{"formula": "W2Se3Te", "sg": "P3m1", "case": "neutral W antisite on the Se site (site 3 of 3), 24-atom supercell, referenced to the pure elements", "xc": "rev-vdW-DF2", "defect formation energy [eV]": 5.3}
{"formula": "hafnium titanate (HfTiO4)", "sg": "P21/m", "case": "neutral O monovacancy (next to 2 Hf and 1 Ti), 24-atom supercell, referenced to the pure elements", "xc": "PBE+rVV10L", "remark": "doubtful: it includes the strain energy of another functional's geometry", "defect formation energy [eV]": 5.6}
{"formula": "Li2Fe2CS", "sg": "P4mm", "case": "neutral interstitial O, 24-atom supercell, referenced to the pure elements", "xc": "PBEsol", "defect formation energy [eV]": 0.0}
{"formula": "BiSb3Te6", "case": "neutral Te monovacancy (site 3 of 6) in a sheet, 20-atom supercell, referenced to the pure elements", "xc": "LDA", "defect formation energy [eV]": 1.8}
{"formula": "YSc2InN4", "sg": "I-4m2", "case": "neutral Sc-on-In antisite, 32-atom cell, from the pure elements", "xc": "LAK", "remark": "doubtful: it includes the strain energy of another functional's geometry", "defect formation energy [eV]": -4.4}
{"formula": "Pb2HfZrO6", "sg": "R3m", "case": "neutral H interstitial, 30-atom cell, from the pure elements", "xc": "revPBE", "remark": "doubtful: it includes the strain energy of another functional's geometry", "defect formation energy [eV]": 2.6}
{"formula": "η-W3Mn3C", "case": "neutral Mn monovacancy (12-fold site), 28-atom supercell, referenced to the pure elements", "xc": "PET-OMat-S (machine-learned potential)", "defect formation energy [eV]": 1.8}
{"formula": "Ni4AuCuSn2", "sg": "R-3m", "case": "neutral Au antisite on the Ni site (next to 1 Au, 3 Cu, 6 Ni and 4 Sn), 32-atom supercell, referenced to the pure elements", "xc": "PBEsol", "defect formation energy [eV]": 0.7}
{"formula": "TiGeO4", "sg": "Cmmm", "case": "neutral O monovacancy (next to 1 Ge and 2 Ti), 24-atom supercell, referenced to the pure elements", "xc": "PBE", "defect formation energy [eV]": 4.1}
{"formula": "SnSi3Ge4", "sg": "Pmm2", "case": "neutral Si monovacancy (site 2 of 2), 32-atom supercell, referenced to the pure elements", "xc": "optB88-vdW", "defect formation energy [eV]": 2.1}
{"formula": "TaNbN2", "sg": "Imm2", "case": "neutral N monovacancy, 32-atom supercell, referenced to the pure elements", "xc": "LDA", "defect formation energy [eV]": 5.3}
{"formula": "Pt2GeSi", "sg": "Pmc21", "case": "neutral Pt vacancy (next to 4 Ge, 4 Pt and 2 Si), 32-atom cell, from the pure elements", "xc": "r2SCAN", "remark": "doubtful: it includes the strain energy of another functional's geometry", "defect formation energy [eV]": 1.1}